Calculations on a Ga atom (bonded to 4 O at 1.80 to 1.92 Å) in Ga-Zn-O in the amorphous phase (Ga:Zn at. ratio 1:1) (non-defective cell, melt-quench realization 2) with r²SCAN (remark: such values missed their lab check; a learned potential made the glass) yield a ⁷¹Ga QCC (C_Q) of -12.5 MHz and an asymmetry parameter of the nuclear quadrupole interaction of 0.88.
Calculations on a Ga atom (bonded to 4 O; 3.18 Å from the defect) at interstitial H (charge -1; as H on metal; nearest metals Ga at 1.5 Å, Ga at 3.2 Å and In at 4.0 Å) in low-density amorphous InGaZnO₄ (4.75 g/cm³) with LAK on r2SCAN geometries (remark: such values missed their lab check; a learned potential made the glass; usually not the lowest form at this charge) yield a ⁷¹Ga QCC (C_Q) of -14.3 MHz.
Calculations on a Ga atom (bonded to 4 O; 3.19 Å from the defect) at interstitial H (charge -1; as a hydroxyl; nearest metals Ga at 2.4 Å, Ga at 2.5 Å, In at 2.6 Å, Ga at 2.7 Å and In at 2.9 Å) in amorphous In-Ga-Zn-O (In:Ga:Zn = 1:4:1) with HSE06 on r2SCAN geometries (remark: such values missed their lab check; a learned potential made the glass; metals trap two of the electrons, and in HSE06 such forms are almost never as stable as charge +1; includes a lasting rearrangement of the glass) yield a ⁷¹Ga QCC (C_Q) of 10.4 MHz.
Calculations on a Ga atom (bonded to 4 O; 3.27 Å from the defect) at interstitial H (charge -1; as a hydroxyl; nearest metals Ga at 2.2 Å, Ga at 2.7 Å, Ga at 3.0 Å, Ga at 3.2 Å and Ga at 3.3 Å) in amorphous Ga₂O₃ (a-Ga₂O₃) with HSE06 on r2SCAN geometries (remark: such values missed their lab check; a learned potential made the glass; metals trap two of the electrons, and in HSE06 such forms are almost never as stable as charge +1; includes a lasting rearrangement of the glass) yield a ⁷¹Ga QCC (C_Q) of -17.3 MHz.
Calculations on a Ga atom (neighbours O at 1.88, 1.89 and 1.90 Å; H at 1.54 Å; nearest metal Ga at 3.01 Å; 1.54 Å from the defect) at an O vacancy holding two H (charge 0; as two H on metals; the missing O was bonded to 1 In, 1 Ga and 2 Zn; nearest metals Zn at 1.7 Å, Ga at 1.9 Å, Zn at 2.3 Å, In at 2.4 Å and Zn at 3.5 Å) in amorphous In-Ga-Zn-O (In:Ga:Zn = 1:3:2) with LAK on r2SCAN geometries (remark: such values missed their lab check; a learned potential made the glass; the sign means little, as η is near 1) yield a ⁷¹Ga QCC (C_Q) of -28.3 MHz and an asymmetry parameter of the nuclear quadrupole interaction of 0.96.
Calculations on a Ga atom (bonded to 4 O; to 5 O without the defect; 2.96 Å from the defect) at interstitial H (charge -1; as a hydroxyl; nearest metals Ga at 2.5 Å, Ga at 2.5 Å, Ga at 2.7 Å, Ga at 3.0 Å and Ga at 3.1 Å) in In-Ga-O in the amorphous phase (In:Ga at. ratio 1:5) with LAK on r2SCAN geometries (remark: such values missed their lab check; a learned potential made the glass; metals trap two of the electrons, and in HSE06 such forms are almost never as stable as charge +1; includes a lasting rearrangement of the glass) yield a ⁷¹Ga QCC (C_Q) of 13.6 MHz.
With r²SCAN, we obtain for a Ga atom (bonded to 5 O at 1.89 to 2.00 Å) in amorphous Ga-Zn oxide (Ga:Zn = 5:1) (defect-free, quenched sample 1) (remark: such values missed their lab check; a learned potential made the glass) a ⁷¹Ga QCC (C_Q) of 24.6 MHz and an asymmetry parameter of the nuclear quadrupole interaction of 0.48.
With r²SCAN, we obtain for a Ga atom (bonded to 4 O; 2.72 Å from the defect) at an O vacancy holding one H (charge +1; as H on metal; the missing O was bonded to 2 Ga and 1 Zn; nearest metals Ga at 1.8 Å, Zn at 1.9 Å, Ga at 2.6 Å, Ga at 2.7 Å and Ga at 3.7 Å) in amorphous In-Ga-Zn-O (In:Ga:Zn = 2:1:1) (remark: such values missed their lab check; a learned potential made the glass) a ⁷¹Ga QCC (C_Q) of -16.5 MHz and an asymmetry parameter of the nuclear quadrupole interaction of 0.78.